crystal; symmetry; method; result
F8 Sr1 Y2; C2/m; r²SCAN shifted to the HSE06 gap; "index of refraction at 589 nm for light polarized 30° from the c-axis 1.52; 589 nm refractive index along an indicatrix axis inclined at 18° to a 1.54; refractive index n along [010] at λ = 589 nm 1.55"
S1 Se3 Sn2; Pmn2_1; r²SCAN+rVV10 shifted to the HSE06 gap; "refractive index along the a axis at 589 nm 3.41; refractive index n along [010] at λ = 589 nm 3.43; n (E ∥ c, λ = 589 nm) 3.61"
O4 Rh1 V1; Pnc2; r²SCAN shifted to the HSE06 gap; "refractive index along the a axis at 589 nm 3.68; refractive index n along [010] at λ = 589 nm 4.72; n (E ∥ c, λ = 589 nm) 3.68"
La3CuAl2O9; P-3m1; r²SCAN shifted to the HSE06 gap; "n(E ⊥ c) at 589 nm 2.38; n (E ∥ c, λ = 589 nm) 2.31"
YRhO3; Pnma; r²SCAN shifted to the HSE06 gap; "refractive index along the a axis at 589 nm 2.87; refractive index n along [010] at λ = 589 nm 2.68; n (E ∥ c, λ = 589 nm) 2.77"
Cs3 O5 Rb3 Zn2; Cm; r²SCAN shifted to the HSE06 gap; "index of refraction at 589 nm for light polarized 40° from the c-axis 1.80; refractive index n along [010] at λ = 589 nm 1.87; 589 nm refractive index along an indicatrix axis inclined at 45° to a 1.89"
Hg1 Se4 Zn3; Pmn2_1; r²SCAN+rVV10 shifted to the HSE06 gap; "refractive index along the a axis at 589 nm 2.85; refractive index n along [010] at λ = 589 nm 2.83; n (E ∥ c, λ = 589 nm) 2.91"
Cr1 O6 Sr2 Ta1; I4/m; r²SCAN+U shifted to the HSE06 gap; "n(E ⊥ c) at 589 nm 2.13; n (E ∥ c, λ = 589 nm) 2.14"
Al2 Mg1 S4; Pnma; r²SCAN shifted to the HSE06 gap; "refractive index along the a axis at 589 nm 2.28; refractive index n along [010] at λ = 589 nm 2.31; n (E ∥ c, λ = 589 nm) 2.36"
PtCrPaO6; P-31c; r²SCAN shifted to the HSE06 gap; "n(E ⊥ c) at 589 nm 2.60; n (E ∥ c, λ = 589 nm) 2.44"
Ag1 Cs2 Mn1 S4; Fddd; r²SCAN+rVV10 shifted to the HSE06 gap; "refractive index along the a axis at 589 nm 3.22; refractive index n along [010] at λ = 589 nm 2.32; n (E ∥ c, λ = 589 nm) 2.63"
In1 Li1 Se1 Te1; I2_12_12_1; r²SCAN+rVV10 shifted to the HSE06 gap; "refractive index along the a axis at 589 nm 2.77; refractive index n along [010] at λ = 589 nm 2.72; n (E ∥ c, λ = 589 nm) 2.73"
C7H5NO5; P-1; r²SCAN+rVV10 shifted to the HSE06 gap; "RI at 589 nm (vibration direction 48° from b) 1.47; 589 nm refractive index along an indicatrix axis inclined at 39° to a 2.04; index of refraction at 589 nm for light polarized 4° from the c-axis 2.31"
Mn1 O5 Ti2; C2/c; r²SCAN+U shifted to the HSE06 gap; "refractive index at 589 nm for light polarized nearly perpendicular to the ab plane 2.41; refractive index n along [010] at λ = 589 nm 2.46; 589 nm refractive index along an indicatrix axis inclined at 3° to a 2.54"
Ag3 S4 Sb1; Pmn2_1; r²SCAN shifted to the HSE06 gap; "refractive index along the a axis at 589 nm 2.80; refractive index n along [010] at λ = 589 nm 2.92; n (E ∥ c, λ = 589 nm) 2.93"
C12H16N6O2; C2/c; r²SCAN+rVV10 shifted to the HSE06 gap; "refractive index n along [010] at λ = 589 nm 1.53; index of refraction at 589 nm for light polarized 30° from the c-axis 1.79; 589 nm refractive index along an indicatrix axis inclined at 11° to a 2.05"